Within HSE06, C12H20CoN10O6 (P-1) is found to have a calculated least direct gap of 3.83 eV.
YPuCl6 (C2) was studied in HSE06, where its calculated least direct gap equals 3.62 eV.
C2H8BiGeNS4 (P2_1) was studied in HSE06, where its calculated least direct gap equals 3.00 eV, its calculated band gap with spin-orbit coupling equals 2.39 eV and its calculated least direct gap with spin-orbit coupling equals 2.49 eV.
Cs3NaU2Te6 (C2/m) was studied in HSE06, where its calculated least direct gap equals 1.96 eV.
C20H8CoN6S8 (P-1) was studied in HSE06, where its calculated least direct gap equals 1.24 eV.
Ca3GeN3 (R-3) was studied in GW (G₀W₀@r²SCAN), where its calculated least direct gap equals 1.87 eV, its quasiparticle weight at valence top equals 0.75, its quasiparticle weight at conduction bottom equals 0.78, its calculated band gap with spin-orbit coupling equals 1.53 eV and its calculated least direct gap with spin-orbit coupling equals 1.87 eV.
Within HSE06, TeSe2 (C2/m) is found to have a calculated least direct gap of 1.59 eV, a calculated band gap with spin-orbit coupling of 1.16 eV and a calculated least direct gap with spin-orbit coupling of 1.57 eV.
CaTaF7 (P21/m) was studied in HSE06, where its calculated least direct gap equals 7.88 eV, its calculated band gap with spin-orbit coupling equals 7.77 eV and its calculated least direct gap with spin-orbit coupling equals 7.85 eV.